Computed values

formula; space group; system; theory; result
Co₂Fe₂Mn₃; R3m; -; MEAM (force field); "G_Hill 54.14 GPa; Hill-averaged Young's modulus 146.7 GPa; C11 256.5 GPa; C12 128.6 GPa; C13 118.0 GPa; C33 274.0 GPa"
hexagonal La2O3; P-3m1; -; PET-OMat-S (machine-learned potential); "G_Hill 36.18 GPa; Hill-averaged Young's modulus 98.10 GPa; C11 196.7 GPa; C12 118.2 GPa; C13 78.64 GPa; C33 125.5 GPa"
Sn₂PdCu₃Ag₂; Pm; -; PET-OMat-S (machine-learned potential); "G_Hill 26.98 GPa; Hill-averaged Young's modulus 73.96 GPa; VRH Poisson's ratio 0.370; polycrystalline longitudinal sound velocity 3.729 km/s; polycrystalline shear wave velocity 1.692 km/s; Debye temperature from elastic constants 223.0 K"
Fe5GaAl4; P4/mmm; -; SevenNet-l3i5 (machine-learned potential); "G_Hill 87.17 GPa; Hill-averaged Young's modulus 225.3 GPa; C11 253.1 GPa; C12 147.7 GPa; C13 149.6 GPa; C33 229.5 GPa"
Cu₄TeSe₅; I4/m; -; MACE-MPA-0 (machine-learned potential); "G_Hill 27.01 GPa; Hill-averaged Young's modulus 72.44 GPa; C11 123.6 GPa; C12 62.90 GPa; C13 47.86 GPa; C33 120.3 GPa"
Ba₄AsO₆; R3̄c; -; DFT (PBEsol); "G_Hill 36.98 GPa; Hill-averaged Young's modulus 95.81 GPa; C11 127.0 GPa; C12 55.57 GPa; C13 42.39 GPa; C33 170.9 GPa"
IrCoSi; P4/nmm; -; MACE-MPA-0 (machine-learned potential); "G_Hill 82.17 GPa; Hill-averaged Young's modulus 220.8 GPa; C11 306.9 GPa; C12 221.2 GPa; C13 165.0 GPa; C33 407.8 GPa"
C₅H₃Cl₂HgI₂As; C2/c; -; MACE-MPA-0+D3(BJ) (machine-learned potential); "G_Hill 4.75 GPa; Hill-averaged Young's modulus 12.41 GPa; VRH Poisson's ratio 0.307"
FeV₃TiZr; R3m; -; PET-OMat-S (machine-learned potential); "G_Hill 46.46 GPa; Hill-averaged Young's modulus 126.4 GPa; C11 203.8 GPa; C12 104.9 GPa; C13 130.1 GPa; C33 229.3 GPa"
Al₄Pt₅PdSr₂; Cmmm; -; PET-OMat-S (machine-learned potential); "G_Hill 62.72 GPa; Hill-averaged Young's modulus 159.0 GPa; VRH Poisson's ratio 0.268; polycrystalline longitudinal sound velocity 4.411 km/s; polycrystalline shear wave velocity 2.485 km/s; Debye temperature from elastic constants 310.7 K"
ZnHgS₂; P6₃mc; at the lattice parameters of HgZnSe₂; PET-OMat-S (machine-learned potential); "G_Hill 19.56 GPa; Hill-averaged Young's modulus 47.05 GPa; C11 49.97 GPa; C12 16.51 GPa; C13 8.94 GPa; C33 69.86 GPa"
NaMnVF6; P312; -; MACE-MPA-0 (machine-learned potential); "G_Hill 18.11 GPa; Hill-averaged Young's modulus 47.00 GPa; C11 94.40 GPa; C12 48.62 GPa; C13 18.06 GPa; C33 39.26 GPa"